DFT results

K2LiMnH6 [P-3m1]; r²SCAN; effective density of states in the valence band at 300 K 2.2e+21 cm^-3; energy offset ΔE to the next same-spin valence band 2.61 eV; E_VBM − E_VBM(opposite spin) 1.35 eV
Ba3GdFe2O9 [P3m1]; r2SCAN+U; effective density of states in the valence band at 300 K 3.3e+20 cm^-3; energy offset ΔE to the next same-spin valence band 0.06 eV; E_VBM − E_VBM(opposite spin) 0.71 eV
orthorhombic LuGd7O12 [I212121]; r²SCAN; effective density of states in the valence band at 300 K 4.6e+20 cm^-3; energy offset ΔE to the next same-spin valence band 0.00 eV; E_VBM − E_VBM(opposite spin) 0.06 eV
rhombohedral VCr2AlS6 [R3]; r²SCAN; effective density of states in the valence band at 300 K 3.7e+20 cm^-3; energy offset ΔE to the next same-spin valence band 0.04 eV; E_VBM − E_VBM(opposite spin) 0.31 eV
LaTi6O12 [Cm]; r2SCAN+U; effective density of states in the valence band at 300 K 7.1e+20 cm^-3; energy offset ΔE to the next same-spin valence band 0.01 eV; E_VBM − E_VBM(opposite spin) 2.98 eV
tetragonal TiFeMgO4 [P41]; r2SCAN+U; effective density of states in the valence band at 300 K 1.4e+21 cm^-3; energy offset ΔE to the next same-spin valence band 0.00 eV; E_VBM − E_VBM(opposite spin) 0.79 eV
triclinic Co4Y3Ca9O24 [P1]; r2SCAN+U; effective density of states in the valence band at 300 K 3.5e+20 cm^-3; energy offset ΔE to the next same-spin valence band 0.01 eV; E_VBM − E_VBM(opposite spin) 0.11 eV
orthorhombic Cd2CaKF8 [Pmmm]; r²SCAN; effective density of states in the valence band at 300 K 5.6e+20 cm^-3; energy offset ΔE to the next same-spin valence band 0.00 eV; E_VBM − E_VBM(opposite spin) 0.01 eV